DFT results

Within r2SCAN+rVV10, a gain peak (mostly the O-H stretch of hydrogen-bonded OH bonded to Si) in the infrared difference spectrum (after less before, reacting groups only, field normal to the surface, 20 cm-1 line width) of the step O-H* + O-HfI3* → (O)2HfI2* + HI (earlier: HfI4 binds at O-H and loses I as HI) on amorphous SiO2 with 4.1 OH per nm² (1.5 nm² cell) (remark: not checked against measurements; one small patch, and a learned potential made the glass; the product may have lower forms) is found to have an infrared intensity gained (per cell, as that of one line of the same height) of 1.2 km/mol.